Computed values

1. amorphous In-Ga-Zn oxide (In:Ga:Zn = 1:2:1), 18 In atoms, defect-free, quenched sample 5: r²SCAN (remark: not checked against measurements; a learned potential made the glass) standard deviation over atoms of the initial-state In 1s shift 0.30 eV, lowest initial-state In 1s binding-energy shift (relative to their mean) -0.49 eV, highest initial-state In 1s binding-energy shift (relative to their mean) 0.47 eV